Simulation summary

When CuMgF5 (Immm) is calculated with r2SCAN meta-GGA, the effective mass of electrons along the crystallographic a axis is 1.1 m_e, the electron effective mass me* along the b direction is 11 m_e and the electron effective mass along the c axis is 19 m_e.
When Li2MgSnCl6 (R3) is calculated with r2SCAN meta-GGA, the effective mass of conduction electrons within the a–b plane is 0.94 m_e and the electron effective mass along the c axis is 2.9 m_e.
We ran r2SCAN+rVV10 on Cs2PoO3 (P321) and found that its effective mass of conduction electrons within the a–b plane is 1.1 m_e and its electron effective mass along the c axis is 3.7 m_e.
When Ca3SeS2 (Immm) is calculated with r2SCAN meta-GGA, the electron effective mass me* along the b direction is 0.41 m_e, the effective mass of electrons along the crystallographic a axis is 0.43 m_e and the electron effective mass along the c axis is 0.44 m_e.
When Ag2SiTe3 (Cmc21) is calculated with r2SCAN+rVV10, the electron effective mass along the c axis is 0.24 m_e, the effective mass of electrons along the crystallographic a axis is 0.37 m_e and the electron effective mass me* along the b direction is 0.53 m_e.
When Rb2BaPu3O12 (R-3m) is calculated with r2SCAN meta-GGA, the effective mass of conduction electrons within the a–b plane is 6.1 m_e.
We ran r2SCAN meta-GGA on K3ScSi2O7 (P63/mmc) and found that its effective mass of conduction electrons within the a–b plane is 0.70 m_e and its electron effective mass along the c axis is 0.59 m_e.
We ran r2SCAN+rVV10 on C13H16O4S (P21) and found that its electron effective mass m* along a direction tilted 18° from the reciprocal axis a* is 3.6 m_e, its electron effective mass me* along the b direction is 8.3 m_e and its conduction-band effective mass at 18° from the c axis is 13 m_e.
When Ac2MnO2Se2 (P-4m2) is calculated with r2SCAN meta-GGA, the effective mass of conduction electrons within the a–b plane is 0.56 m_e and the electron effective mass along the c axis is 3.2 m_e.
We ran r2SCAN meta-GGA on CaMgSi (P-62m) and found that its effective mass of conduction electrons within the a–b plane is 0.44 m_e and its electron effective mass along the c axis is 0.082 m_e.
We ran r2SCAN meta-GGA on SrZnOSe (P212121) and found that its electron effective mass me* along the b direction is 0.25 m_e, its electron effective mass along the c axis is 0.26 m_e and its effective mass of electrons along the crystallographic a axis is 0.28 m_e.
When CaMo2O2(PO4)2 (C2/c) is calculated with r2SCAN+U, the effective mass of electrons along the crystallographic a axis is 0.69 m_e, the electron effective mass me* along the b direction is 1.8 m_e and the me* (⊥ ab) is 28 m_e.
When NpNbO4 (C2/c) is calculated with r2SCAN meta-GGA, the conduction-band effective mass at 18° from the c axis is 1.3 m_e, the electron effective mass m* along a direction tilted 18° from the reciprocal axis a* is 4.2 m_e and the electron effective mass me* along the b direction is 7.2 m_e.
We ran r2SCAN+rVV10 on FrCrP2S7 (C2) and found that its electron effective mass me* along the b direction is 2.3 m_e and its electron effective mass m* along a direction tilted 9° from the reciprocal axis a* is 16 m_e.
We ran r2SCAN+rVV10 on PoS (P1) and found that its me* (12° from [100]) is 0.31 m_e, its electron effective mass m* along a direction tilted 9° from the reciprocal axis b* is 0.51 m_e and its conduction-band effective mass at 11° from the c axis is 1.1 m_e.
When Tl2PrNdS4 (P2/m) is calculated with r2SCAN+rVV10, the effective mass of electrons along the crystallographic a axis is 0.66 m_e, the electron effective mass me* along the b direction is 0.68 m_e and the me* (⊥ ab) is 5.3 m_e.
When V2OF5 (P1) is calculated with r2SCAN+U, the me* at 14° from [011] is 6.5 m_e, the electron effective mass m* along a direction tilted 14° from the reciprocal axis a* is 21 m_e and the me* at 2° from [01−1] is 39 m_e.
When BaCo(SeO3)2 (C2/c) is calculated with r2SCAN+U, the effective mass of electrons along the crystallographic a axis is 4.6 m_e and the electron effective mass me* along the b direction is 6.5 m_e.
We ran r2SCAN meta-GGA on LiTlNbF6 (P-31c) and found that its effective mass of conduction electrons within the a–b plane is 29 m_e and its electron effective mass along the c axis is 28 m_e.
We ran r2SCAN+rVV10 on RhI3 (R-3) and found that its effective mass of conduction electrons within the a–b plane is 2.8 m_e and its electron effective mass along the c axis is 1.4 m_e.
We ran r2SCAN meta-GGA on YSc(AsO4)2 (I-4m2) and found that its effective mass of conduction electrons within the a–b plane is 0.59 m_e and its electron effective mass along the c axis is 0.65 m_e.
When MgSnI4 (C2/m) is calculated with r2SCAN+rVV10, the electron effective mass along the c axis is 0.28 m_e, the electron effective mass me* along the b direction is 0.35 m_e and the effective mass of electrons normal to the (100) plane is 19 m_e.
When RbAuSe (Pmma) is calculated with r2SCAN+rVV10, the effective mass of electrons along the crystallographic a axis is 0.15 m_e, the electron effective mass me* along the b direction is 0.80 m_e and the electron effective mass along the c axis is 1.2 m_e.
We ran r2SCAN meta-GGA on KHS2O7 (P21/c) and found that its me* at 8° from [10−1] is 0.56 m_e, its effective electron mass m*e (∥ [101]) is 0.74 m_e and its electron effective mass me* along the b direction is 0.75 m_e.